According to r2SCAN, Ru3Y5 (I4/mcm) has a shear modulus of 17 GPa and a Young's modulus of 48 GPa.

At the r2SCAN level, O4PoRa2 (I4/mmm) shows a shear modulus of 44 GPa and a Young's modulus of 114 GPa.

At the PBEsol level, BIr3Sc (Pm-3m) shows a shear modulus of 135 GPa and a Young's modulus of 344 GPa.

At the r2SCAN+rVV10 level, IO6PbY (P-31c) shows a shear modulus of 39 GPa and a Young's modulus of 102 GPa.

According to r2SCAN, Al3Be2Cu5ScY (C2) has a shear modulus of 74 GPa and a Young's modulus of 183 GPa.

At the r2SCAN+rVV10 level, AgKMgO4Sn (P21/c) shows a shear modulus of 43 GPa and a Young's modulus of 114 GPa.

At the r2SCAN+rVV10 level, CsTe2Tl (C2/c) shows a shear modulus of 4 GPa and a Young's modulus of 12 GPa.

At the r2SCAN level, NiAs-type BiPt shows a shear modulus of 32 GPa and a Young's modulus of 89 GPa.

According to r2SCAN, AlGeRe (I4mm) has a shear modulus of 164 GPa and a Young's modulus of 390 GPa.

According to r2SCAN, Co3Ir2 (C2/m) has a shear modulus of 103 GPa and a Young's modulus of 267 GPa.

At the r2SCAN+rVV10 level, Be2HgTe3 (Imm2) shows a shear modulus of 30 GPa and a Young's modulus of 75 GPa.

According to r2SCAN, Ir2La5O12 (C2/m) has a shear modulus of 54 GPa and a Young's modulus of 145 GPa.

At the r2SCAN+rVV10 level, ordered Cd0.875Zn0.125Te (F-43m) shows a shear modulus of 15 GPa and a Young's modulus of 39 GPa.

According to r2SCAN, CeHf6N3O9 (P1) has a shear modulus of 82 GPa and a Young's modulus of 215 GPa.

At the r2SCAN level, CuZnNiTeO6 (Ibca) shows a shear modulus of 68 GPa and a Young's modulus of 180 GPa.

According to r2SCAN, AsCa (P-62m) has a shear modulus of 32 GPa and a Young's modulus of 80 GPa.

At the r2SCAN level, GeO6Sr3 (Pbcn) shows a shear modulus of 35 GPa and a Young's modulus of 91 GPa.

At the r2SCAN level, N3YZr2 (P-3m1) shows a shear modulus of 157 GPa and a Young's modulus of 385 GPa.

According to r2SCAN, ordered Mg0.75Zn0.25CoSn0.25Ge0.75 (P4/nmm) has a shear modulus of 52 GPa and a Young's modulus of 132 GPa.

At the r2SCAN+rVV10 level, ordered Hg0.25Cd0.75Te (I-42m) shows a shear modulus of 14 GPa and a Young's modulus of 37 GPa.

According to r2SCAN, Nb2O3 (R-3) has a shear modulus of 71 GPa and a Young's modulus of 184 GPa.

According to r2SCAN, Al6Au5O12 (P2/m) has a shear modulus of 75 GPa and a Young's modulus of 197 GPa.

According to r2SCAN+rVV10, CdI2-type O2Pt has a shear modulus of 66 GPa and a Young's modulus of 162 GPa.

According to r2SCAN, BiTh2O2 (I4/mmm) has a shear modulus of 56 GPa and a Young's modulus of 145 GPa.

According to r2SCAN, C15 HfW2 (Fd-3m) has a shear modulus of 102 GPa and a Young's modulus of 267 GPa.

At the r2SCAN+U level, NaTi7V7O24(SO4) (P1) shows a shear modulus of 43 GPa and a Young's modulus of 115 GPa.

According to r2SCAN, ordered Zr0.75Ti0.25N (R-3m) has a shear modulus of 164 GPa and a Young's modulus of 408 GPa.

According to r2SCAN+rVV10, scheelite-type MoO4Sr (I41/a) has a shear modulus of 37 GPa and a Young's modulus of 96 GPa. In experiments on it, the shear modulus is 33 GPa and the Young's modulus is 87 GPa.

According to r2SCAN, TaS2Br2 (Fddd) has a shear modulus of 17 GPa and a Young's modulus of 42 GPa.

At the r2SCAN+rVV10 level, Si5Sr7Zn5 (P-6m2) shows a shear modulus of 26 GPa and a Young's modulus of 65 GPa.

According to r2SCAN, B3C3Mg2 (P63/mcm) has a shear modulus of 138 GPa and a Young's modulus of 331 GPa.

According to PBEsol, CsHf2InO12Rb3SbZr (P1) has a shear modulus of 27 GPa and a Young's modulus of 71 GPa.